crystal	symmetry	method	result
CsRb2InCl4	P2/m	r2SCAN+rVV10	volume per atom 36 Å³/atom
ZrZnAg2	I-4m2	WC	near-Fermi-level density of states (DOS, window half-width ≈ 0.2 eV) 0.403 states/eV per atom; Fermi-surface average of vF 4.604 10⁵ m/s